First-principles data

| Crystal | Symmetry | Method | Remark | Result |
|---|---|---|---|---|
| BeRh2Ti | Fm-3m, no. 225 | r2SCAN | - | shear modulus 108 GPa; Young's modulus 279 GPa |
| Ba3Ga3N5 | C2/c, no. 15 | PBE0 | - | theoretical band gap 3.27 eV |
| Ni3Cu4Zn | P4mm | r2SCAN | - | shear modulus 60 GPa; Young's modulus 162 GPa |
| InTe3Y4 | Cmmm, no. 65 | r2SCAN, for the best-conducting or the mean polarisation | above a zero of ε1 at 0.87 eV that is too damped to count | energy of the lowest plasmon for the best-conducting or the mean polarisation 15.11 eV |